Computed values

PbAsO3 (space group Fm-3m), at 8 GPa by PBEsol => volume per atom 11.8 Å³ per atom
orthorhombic PtTiSi<sub>4</sub> (space group No. 22), at 20 GPa by PET-MAD-S 1.6 (machine-learned potential) => volume per atom 12.5 Å³ per atom
orthorhombic ZnGaAlO<sub>4</sub> (space group No. 74) by HSE06@PBE => computed minimum direct energy gap 5.073 eV
monoclinic Zn<sub>2</sub>MgO<sub>3</sub> (space group No. 12), +1.5% biaxial strain in the (001) plane by rigid-ion Morse (force field) => E(ε) − E(0) 4.717 meV per atom, average of the two in-plane principal stresses (tension taken as positive) 5.322 GPa
monoclinic LiSbS<sub>2</sub> (space group No. 15), +1% biaxial strain in the (100) plane, other dimensions held by PBEsol => mean nearest-neighbour distance 2.602 Å, shortest Li–X distance (X in the first shell) 2.672 Å, d<sub>max</sub> from Li to its first coordination shell 2.758 Å
trigonal ordered In<sub>0.5</sub>Al<sub>0.5</sub>N (space group No. 156), -2% biaxial strain in the (11-20) plane by PBEsol => E(ε) − E(0) 10.16 meV per atom, average of the two in-plane principal stresses (tension taken as positive) -6.138 GPa
orthorhombic FeCrBSb (space group No. 31) by PET-OMat-S (machine-learned potential) => volume per atom 13.1 Å³ per atom
tetragonal ZnMn<sub>6</sub>GeC<sub>2</sub> (space group No. 123) by LDA => magnetic moment per atom 0.70 Bohr magnetons per atom